r²SCAN run on RbLaCu2Sb2 (P-3m1) finished: net spin moment = 0.00 μB/atom
r2SCAN+rVV10 run on CsP3Pt4 (P4/mmm, #123) finished: net spin moment = 0.00 μB/atom
r²SCAN run on NaCaPd2P2 (Pmc21) finished: net spin moment = 0.00 μB/atom
r2SCAN+rVV10 run on KNiSn3 (I4mm, #107) finished: net spin moment = 0.00 μB/atom
r2SCAN+rVV10 run on matlockite-type BrCaH finished: net spin moment = 0.00 μB/atom
r²SCAN run on HISr (P4/nmm, #129) finished: net spin moment = 0.00 μB/atom
r²SCAN run on K2SrBr3Cl (P-4) finished: net spin moment = 0.00 μB/atom
r²SCAN run on AsCNb2 MAX phase finished: net spin moment = 0.00 μB/atom
r²SCAN run on SrCa2Bi2 (P-3m1) finished: net spin moment = 0.00 μB/atom
r2SCAN+rVV10 run on I6PbTh (R-3, #148) finished: net spin moment = 0.00 μB/atom
r²SCAN run on Bi2ClF5 (Immm, #71) finished: net spin moment = 0.00 μB/atom
r²SCAN run on AlLiO4Sn (Imma, #74) finished: net spin moment = 0.00 μB/atom
PBEsol run on CsCl-type MgRh (Pm-3m, #221) finished: net spin moment = 0.00 μB/atom
PBE run on Ba4Bi3La2 (Fmmm, #69) finished: net spin moment = 0.00 μB/atom
r2SCAN+rVV10 run on BK3O3 (P2_1/c, #14) finished: net spin moment = 0.00 μB/atom
r²SCAN run on CdCsO4P (P6_3, #173) finished: net spin moment = 0.00 μB/atom
r²SCAN run on AsPtTm (P6_3/mmc, #194) (remark: 4f moments left out) finished: net spin moment = 0.00 μB/atom
PBE run on Lu2O6S (I-42m, #121) finished: net spin moment = 0.00 μB/atom
r²SCAN run on BaSc2Cu3 (I4/mmm) finished: net spin moment = 0.00 μB/atom
r²SCAN run on As2CuDy (P4/nmm, #129) (remark: 4f moments left out) finished: net spin moment = 0.00 μB/atom
r2SCAN+rVV10 run on BaO3Ti (Cmcm, #63) finished: net spin moment = 0.00 μB/atom
r²SCAN run on EuSi2 (P6/mmm, #191) finished: net spin moment = 0.00 μB/atom
r²SCAN run on Nb3S6Ti (P6_322, #182) finished: net spin moment = 0.00 μB/atom
r²SCAN run on defect chalcopyrite Ga2HgS4 (I-4, #82) finished: net spin moment = 0.00 μB/atom